Computed values

[r²SCAN ΔSCF on HSE06 geometries] Al₂O₃/In₀.₅Ga₀.₅As(001) stack (As-terminated substrate), added F atom (bonded to 1 Al at 1.70 Å; 0.9 Å into the amorphous Al2O3 from the interface) at an As dangling bond (backed by one As, one Ga and one In) with added F (charge -2; at the interface) in a stack (remark: atoms' shifts narrowly missed their lab check; one small model of the interface; the alloy is an ordered stand-in; the passivant doesn't stay bonded at the defect; the defect has rebonded away from its first site): core-level F 1s binding energy (from the valence band maximum of In0.5Ga0.5As, calibrated to one measured line) = 683.34 eV
[r²SCAN+rVV10] a single Bi adatom at a B step (with a triangular microfacet) of Cu(111): distance to the nearest Cu atom (at the step's foot) = 2.70 Å, Bader charge (at the step's foot) = 0.11 e, magnitude of its Hirshfeld spin moment (at the step's foot) = 0.00 μB
[rev-vdW-DF2] the reaction Ru(CH2CHCHCH2)(PhEt)* → Ru(CH2CHCHCH)(PhEt)* + H* on Ru(10-15) precovered with 5.9 NH per nm², 1.69 nm² cell, PhEt: ethylbenzene (remark: this method missed its lab check on clean surfaces' barriers; the layer rearranges into a higher form than its reference, and a lower one may exist; the search may have missed a lower arrangement of the layer; it binds differently on the clean surface): energy of the transition state less that on the clean surface, both relative to the gas = 1.71 eV
[binary-encounter-Bethe (BEB) theory on G0W0 levels//ωB97X-D3(BJ)] gaseous PO2F, name: fluorodioxophosphorus (remark: this method missed its lab check): peak total electron-impact ionization cross section = 6.34 Å²
[DFT (r2SCAN)] In occupying a Cu site at the coincidence-site-lattice Σ5 (310)[001] symmetric tilt boundary in θ-CuAl₂, substituting for Cu on the boundary plane, one solute atom per 0.91 nm² (remark: not checked against measurements): segregation energy from a substitutional site in bulk CuAl2 (negative if bound) = -0.19 eV
[DFT (r2SCAN)] Au (space group Fm-3m), free-standing 2.05 nm diameter [110] nanowire, 55 atoms per repeat: share of the bulk's bonds lost in the ideal cut (bonds of up to 3.5 Å) = 13 %, share of undercoordinated atoms in the ideal cut = 42 %
[DFT (r2SCAN)] amorphous Ga-Zn oxide (Ga:Zn = 5:1), O atom (bonded to 2 Ga and 1 Zn; 2.59 Å from the defect) at interstitial H (charge -1; as H on metal; nearest metals Ga at 1.6 Å, Ga at 2.3 Å, Ga at 2.8 Å, Ga at 2.9 Å and Zn at 3.0 Å) (remark: such values missed their lab check; a learned potential made the glass; usually not the lowest form at this charge): quadrupole coupling C_Q of ¹⁷O = 5.30 MHz, field-gradient asymmetry η = 0.47
[DFT (PBEsol)] wurtzite AlN with Ca on 4.17% of the cation sites and Ge on 4.17% of the cation sites, stress-free, one quasi-random Al44Ca2Ge2N48 cell, lowest unconstrained path found for polarization reversal in 48 formula units (remark: not checked against measurements): switching barrier = 85.2 meV per formula unit
[r²SCAN+rVV10] uncovered Co(0001) surface, etch step SF6(g) → F (on 3 Co) + SF5 (on 2 Co), where the SF5 is held only through its F, with no bond from its S to the surface (SF6 breaking its S-F bond), 0.84 nm² cell: F-S distance at the transition state (a bond that the reaction breaks) = 1.72 Å, lower bound on the transition state's imaginary frequency = 402 cm-1
[RPBE//rev-vdW-DF2] Al(N(CH3)3) adsorbed on Al-terminated D023-ZrAl3(110) (remark: the same calculation in rev-vdW-DF2 missed its lab check): formation energy (against Al(s), CH4(g), NH3(g) and H2(g)) = 2.95 eV
[hybrid DFT (HSE06)] SiO₂ on (11̄00) 4H-SiC, C atom (bonded to 1 C at 1.66 Å and 3 Si at 1.88 to 1.94 Å; bonded to the added C; 1.3 Å into the 4H-SiC from the interface) at C on Si's site (charge 0; 2.0 Å into the 4H-SiC from the interface) in a stack (remark: one small model of the interface): intrinsic-atomic-orbital (IAO) charge of C (ground state) = -0.82 e
[PBEsol ΔSCF on r²SCAN+rVV10 geometries] hydroxylated bixbyite In2O3(111), with 3.4 bridging OH per nm², C atom (in CH3O; bonded to 3 H and O) of the adsorbed product of the step OH* + MeOH → OMe* + H2O, coverage 0.56 per nm² (remark: the product may have lower forms): core-level C 1s binding energy (from the vacuum level of the adsorbate-free surface, calibrated to one measured line) = 290.33 eV
[LAK with a full core hole on r²SCAN geometries] amorphous In-Zn oxide (In:Zn = 5:1), O atom (neighbours Zn at 2.09 Å (which has 4 O), In at 2.11 Å (5 O), In at 2.16 Å (5 O), In at 2.21 Å (6 O)), defect-free, quenched sample 6, 1 eV broadening, energy scale calibrated to ZnO's measured peak (remark: such values missed their lab check; a learned potential made the glass): onset of the O K-edge absorption (where the cross-section reaches 0.25 Mb) = 531.79 eV, centroid of the O K-edge absorption (over 528 to 548 eV) = 538.03 eV, peak energy of the O K-edge absorption (1st of 2 peaks) = 533.5 eV, peak energy of the O K-edge absorption (2nd of 2 peaks) = 535.2 eV
[r²SCAN+rVV10] a-HfO₂ (6.7 F/nm²), surface Hf atom (bonded to 7 O, and to O of the adsorbate; 4.6 Å below the adsorbate-free surface's top heavy atom) beside reacted HCOOH (split into CHO2 (on Hf) and H (on O)), coverage 0.84 per nm² (remark: one small patch, and a learned potential made the glass; the surface is metastable, as it has a lower form; other products may be lower): shortest bond length Hf-O = 2.05 Å, longest bond length Hf-O = 2.31 Å, bond length Hf-O (to the adsorbate) = 2.63 Å
[DFT (r2SCAN)] TaN (space group P6̄2m, no. 189), B interstitial (Bᵢ), another low site, B takes a site of N and pushes that atom out, B next to 5 Ta and 1 N, host N displaced off the lattice sites, 0.06 Å from the nearest ideal N site: vibrational energy ħω of B in the fixed host (lowest of three modes) = 83 meV, vibrational energy ħω of B in the fixed host (middle of three modes) = 88 meV, vibrational energy ħω of B in the fixed host (highest of three modes) = 96 meV
[HSE06-D3(BJ)//r²SCAN+rVV10] otherwise hydrogen-covered 4H-SiC(0001), reaction GeH4(g) → GeH3* + H* (dissociative adsorption) at two neighbouring top atoms (bare Si and bare Si), 0.98 nm² cell (remark: not checked against measurements; its electronic state is in doubt): reaction energy (from the separated reactants to the product, at the best site found) = -3.53 eV